Computed values

Q: What does PBEsol ΔSCF on r2SCAN geometries give for the bismuth–nitrogen complex (Bi_{Ge}–N_{Ge}) in Ge (at the measured lattice, charge 0, atom: Bi with 3 Ge at 2.69 to 2.70 Å and 1 N at 3.00 Å, part of the defect) (remark: such values missed their lab check, which had only other elements; one k-point can split like atoms by about 0.3 eV; the frozen core may make Bi's shifts too large)?
A: The Bi 4f BE shift referenced to the bismuth-on-germanium defect with charge +1 is -0.73 eV.

Q: What does r2SCAN ΔSCF give for the bismuth–selenium complex (Bi_{Si}–Se_{Si}) in Si (charge +1, atom: Bi with 3 Si at 2.63 Å and 1 Se at 3.21 Å, part of the defect) (remark: such values missed their lab check, which had only other elements; one k-point can split like atoms by about 0.3 eV; the frozen core may make Bi's shifts too large)?
A: The Bi 4f BE shift referenced to the bismuth-on-silicon defect with charge +1 is -0.77 eV, the initial-state component of the Bi 4f XPS chemical shift, referenced to bismuth substituting for silicon in the +1 charge state is -0.77 eV and the final-state component of the Bi 4f CLS (vs. Bi_Si with q = +1) is 0.00 eV.